First-principles data

Calculations on antiperovskite AuCa$_3$N (+2.4% uniaxial strain along [001], other dimensions held) with GGA-PBEsol yield a density of states within about 0.2 eV of the Fermi level of 0.516 states/eV per atom, an energy relative to the unstrained cell of 4.391 meV/atom and a uniaxial stress, positive in tension of 2.561 GPa. Calculations on In$_2$SSnTe$_2$ [P3m1, No. 156] (on the lattice of In2GeSTe2) with r²SCAN yield a density of states within about 0.2 eV of the Fermi level of 0.423 states/eV per atom. With GGA-PBEsol, we obtain for D1a Ni$_4$W (+1.2% uniaxial strain along [110]) a density of states within about 0.2 eV of the Fermi level of 0.915 states/eV per atom, an energy relative to the unstrained cell of 1.182 meV/atom and a uniaxial stress, positive in tension of 2.915 GPa. Calculations on BaPdRhGe2 [I-4m2] (on the lattice of BaCoRhGe2) with HSE yield a density of states within about 0.2 eV of the Fermi level of 0.482 states/eV per atom. With vdW-DF, we obtain for AsGa$_5$N$_2$Sb$_2$ [R3m, No. 160] a density of states within about 0.2 eV of the Fermi level of 0.152 states/eV per atom. Calculations on the Co-Ni compound Co$_4$Ni [Immm, No. 71] (+2.4% biaxial strain in the (100) plane) with HSE yield a density of states within about 0.2 eV of the Fermi level of 0.260 states/eV per atom, a spin polarisation near the Fermi level of -4.51 %, a largest spin moment on one atom of 2.213 μB, an energy relative to the unstrained cell of -1.506 meV/atom and a mean in-plane stress, positive in tension of 6.454 GPa. With r²SCAN, we obtain for LiSrZnF6 [P312] (-0.75% biaxial strain in the (0001) plane) a density of states within about 0.2 eV of the Fermi level of 1.027 states/eV per atom, an energy relative to the unstrained cell of 0.375 meV/atom and a mean in-plane stress, positive in tension of -0.655 GPa. With GGA-PBEsol, we obtain for CNTiV [P4/nmm, No. 129] a density of states within about 0.2 eV of the Fermi level of 0.514 states/eV per atom, a shear modulus (Hill average) of 212.7 GPa, a Young's modulus (Hill average) of 517.9 GPa, an elastic constant C11 of 599.1 GPa, an elastic constant C12 of 215.5 GPa and an elastic constant C13 of 128.2 GPa. With GGA-PBEsol, we obtain for the W-Cu-Al compound WCu$_4$Al$_3$ [I4/mmm, No. 139] a density of states within about 0.2 eV of the Fermi level of 0.318 states/eV per atom, a shear modulus (Hill average) of 75.14 GPa, a Young's modulus (Hill average) of 194.5 GPa, an elastic constant C11 of 254.5 GPa, an elastic constant C12 of 87.43 GPa and an elastic constant C13 of 135.8 GPa. With mBEEF, we obtain for orthorhombic Ir₂TaSc [Cmmm] a density of states within about 0.2 eV of the Fermi level of 0.669 states/eV per atom and a mean Fermi velocity of 4.561 10⁵ m/s. With LDA, we obtain for NbMoPd [P4/nmm] a density of states within about 0.2 eV of the Fermi level of 0.695 states/eV per atom. Calculations on NiB$_4$ (nickel boride) [R-3m, No. 166] (-1% biaxial strain in the (0001) plane) with GGA-PBEsol yield a density of states within about 0.2 eV of the Fermi level of 0.171 states/eV per atom, an energy relative to the unstrained cell of 1.899 meV/atom and a mean in-plane stress, positive in tension of -4.217 GPa. Calculations on the Ba-Cd-Pt-In compound BaCdPt$_2$In [F222, No. 22] with HSE yield a density of states within about 0.2 eV of the Fermi level of 0.396 states/eV per atom. With SCAN+rVV10, we obtain for AlB2-type magnesium diboride [P6/mmm, No. 191] a density of states within about 0.2 eV of the Fermi level of 0.218 states/eV per atom and a mean Fermi velocity of 8.677 10⁵ m/s. Calculations on AlB2-type NbB2 [P6/mmm] (-0.8% biaxial strain in the (10-10) plane) with PBEsol+SOC yield a density of states within about 0.2 eV of the Fermi level of 0.324 states/eV per atom, a mean Fermi velocity of 8.443 10⁵ m/s, an energy relative to the unstrained cell of 2.461 meV/atom and a mean in-plane stress, positive in tension of -5.459 GPa. Calculations on InAuSb$_2$ (indium gold antimonide) [Pmm2, No. 25] (on the lattice of InGaSb2) with r²SCAN (remark: doubtful: the cells may differ in a second way, such as a distortion that only some of them made, so their differences needn't come from the stated change) yield a density of states within about 0.2 eV of the Fermi level of 0.423 states/eV per atom and a mean Fermi velocity of 9.728 10⁵ m/s. Calculations on L11 CuPt (at 9 GPa) with r²SCAN yield a density of states within about 0.2 eV of the Fermi level of 0.377 states/eV per atom and a mean Fermi velocity of 8.222 10⁵ m/s. With mBEEF, we obtain for NiAu3 [P4/mmm] a density of states within about 0.2 eV of the Fermi level of 0.575 states/eV per atom and a mean Fermi velocity of 5.093 10⁵ m/s. With r²SCAN, we obtain for TiNiC (titanium nickel carbide) [P-62m, No. 189] (remark: doubtful: the average over energy may be far from the value at the Fermi level itself, and can even change the other way) a density of states within about 0.2 eV of the Fermi level of 0.356 states/eV per atom. Calculations on Ag2Pt3Zn [P4/mmm] with LAK yield a density of states within about 0.2 eV of the Fermi level of 0.339 states/eV per atom. With HISS, we obtain for CSiW$_2$ [Imm2, No. 44] a density of states within about 0.2 eV of the Fermi level of 0.173 states/eV per atom and a mean Fermi velocity of 5.575 10⁵ m/s. With r²SCAN, we obtain for Al$_4$AsN$_2$P [R3m, No. 160] a density of states within about 0.2 eV of the Fermi level of 0.074 states/eV per atom. Calculations on the Fe-Rh-Ni compound FeRhNi$_4$ [Amm2, No. 38] with LDA yield a density of states within about 0.2 eV of the Fermi level of 1.125 states/eV per atom, a spin polarisation near the Fermi level of -36.64 % and a largest spin moment on one atom of 2.691 μB. Calculations on the Ca-Sc-Li-Ga compound CaScLi$_2$Ga$_2$ [P-3m1, No. 164] with HSE yield a density of states within about 0.2 eV of the Fermi level of 0.449 states/eV per atom.